Calculated properties

Compound & Case & Theory & Remark & Electron-impact ionization rate coefficient (Maxwellian electrons, kT = 2 eV) [m³/s] & Electron-impact ionization rate coefficient (Maxwellian electrons, kT = 3 eV) [m³/s] & Electron-impact ionization rate coefficient (Maxwellian electrons, kT = 5 eV) [m³/s] & Electron-impact ionization rate coefficient (Maxwellian electrons, kT = 10 eV) [m³/s] \\
\hline
gaseous Sb(SiH3) & name: (silyl)antimony & binary-encounter-Bethe (BEB) theory on Hartree-Fock orbitals with an ωB97M-V threshold & not checked against measurements & 8.7e-16 & 5.1e-15 & 2.5e-14 & 9.7e-14 \\